First-principles data

NiZnAl4 (I41/amd) | r2SCAN meta-GGA | mass per unit volume: 4.02 g/cm3 | energy above the convex hull of competing phases: 8 meV per atom | cohesive energy per atom: 3.68 eV/atom | DOS at the Fermi level: 0.30 per eV per atom
MgCd4Se5 (I-4) | r²SCAN+rVV10 | mass per unit volume: 5.18 g/cm3 | energy above the convex hull of competing phases: 5 meV per atom | cohesive energy per atom: 2.93 eV/atom
hawleyite (cadmium sulfide) | r²SCAN+rVV10 | mass per unit volume: 4.79 g/cm3 | cohesive energy per atom: 2.99 eV/atom; vs experiment: density = 4.826 g/cm³ (sphalerite); CdS (P63mc): cohesive energy = 2.84 eV per atom (heats of formation)
Tl2SiSe3 (P-1) | r2SCAN meta-GGA | mass per unit volume: 6.21 g/cm3 | energy above the convex hull of competing phases: -8 meV per atom | cohesive energy per atom: 3.31 eV/atom; vs experiment: density = 6.49 g/cm³ (triclinic, X-ray density)
NdMn4Al8 (I4/mmm) | r2SCAN meta-GGA | mass per unit volume: 4.67 g/cm3 | energy above the convex hull of competing phases: 9 meV per atom | DOS at the Fermi level: 0.32 per eV per atom
Zr2ZnN (P63/mmc) | DFT (PBEsol) | mass per unit volume: 6.83 g/cm3 | energy above the convex hull of competing phases: 108 meV per atom | DOS at the Fermi level: 0.43 per eV per atom
Cd3PI3 (Cmc21) | r2SCAN meta-GGA | mass per unit volume: 4.83 g/cm3 | energy above the convex hull of competing phases: -1 meV per atom | cohesive energy per atom: 2.02 eV/atom
CrGeSe3 (R-3) | r²SCAN+rVV10 | mass per unit volume: 5.32 g/cm3 | energy above the convex hull of competing phases: -21 meV per atom | cohesive energy per atom: 3.75 eV/atom
tetradymite-type Sb2Te2Se (R-3m) | r²SCAN+D4 | mass per unit volume: 6.13 g/cm3 | energy above the convex hull of competing phases: -12 meV per atom
AlGeTe3 (P-31m) | r²SCAN+rVV10 | mass per unit volume: 5.37 g/cm3 | energy above the convex hull of competing phases: -2 meV per atom | cohesive energy per atom: 3.36 eV/atom
CePa2O7 (R-3m) | r²SCAN+rVV10 | mass per unit volume: 8.83 g/cm3 | energy above the convex hull of competing phases: -1 meV per atom | cohesive energy per atom: 7.65 eV/atom
Mg3FeAl3Ge2 (P-62m) | r2SCAN meta-GGA | mass per unit volume: 3.92 g/cm3 | energy above the convex hull of competing phases: 151 meV per atom | cohesive energy per atom: 3.27 eV/atom | DOS at the Fermi level: 0.14 per eV per atom
LiNdTi2O6 (Pmc21) | r2SCAN meta-GGA | mass per unit volume: 5.06 g/cm3 | energy above the convex hull of competing phases: 13 meV per atom
TlLa4Se3 (I4/mmm) | r2SCAN meta-GGA | mass per unit volume: 6.82 g/cm3 | energy above the convex hull of competing phases: -7 meV per atom | cohesive energy per atom: 5.01 eV/atom | DOS at the Fermi level: 0.36 per eV per atom
BaMgSbF (P4/nmm) | r2SCAN meta-GGA | mass per unit volume: 4.81 g/cm3 | energy above the convex hull of competing phases: -29 meV per atom | cohesive energy per atom: 4.00 eV/atom
Co5Ir2 (C2/m) | r2SCAN meta-GGA | mass per unit volume: 13.25 g/cm3 | energy above the convex hull of competing phases: 36 meV per atom | cohesive energy per atom: 5.38 eV/atom | DOS at the Fermi level: 0.76 per eV per atom
Zn3MoN4 (Pmn21) | r2SCAN meta-GGA | mass per unit volume: 5.97 g/cm3 | energy above the convex hull of competing phases: -128 meV per atom | cohesive energy per atom: 4.01 eV/atom
Hf7ZrO16 (P1) | r2SCAN meta-GGA | mass per unit volume: 9.90 g/cm3 | energy above the convex hull of competing phases: 20 meV per atom | cohesive energy per atom: 7.76 eV/atom
WC-type zirconium monotelluride | r2SCAN meta-GGA | mass per unit volume: 7.49 g/cm3 | energy above the convex hull of competing phases: -26 meV per atom | cohesive energy per atom: 5.02 eV/atom | DOS at the Fermi level: 0.12 per eV per atom
Ba3AlAs3 (Cmce) | r²SCAN+rVV10 | mass per unit volume: 4.86 g/cm3 | energy above the convex hull of competing phases: -43 meV per atom | cohesive energy per atom: 4.09 eV/atom; vs experiment: density = 4.87 g/cm³ (orthorhombic, 200 K, from X-ray cell)
LiBeAs (P4/nmm) | r2SCAN meta-GGA | mass per unit volume: 3.48 g/cm3 | energy above the convex hull of competing phases: -115 meV per atom | cohesive energy per atom: 3.33 eV/atom; vs experiment: density = 3.41 g/cm³ (ZrSiS type, single crystal)
Cu3Mo2O8(OH)2 (P-1) | r²SCAN+U | mass per unit volume: 4.36 g/cm3 | energy above the convex hull of competing phases: 0 meV per atom; vs experiment: Cu3Mo2O8(OH)2 (lindgrenite, P21/c): density = 4.31 g/cm³ (single crystal, calculated from unit cell, X-ray)
Ba2NiOsO6 (P-3m1) | r2SCAN meta-GGA | mass per unit volume: 7.72 g/cm3 | energy above the convex hull of competing phases: -20 meV per atom | cohesive energy per atom: 5.46 eV/atom | DOS at the Fermi level: 0.55 per eV per atom
Cd4TeS3 (P-43m) | r²SCAN+rVV10 | mass per unit volume: 5.13 g/cm3 | energy above the convex hull of competing phases: 33 meV per atom | cohesive energy per atom: 2.82 eV/atom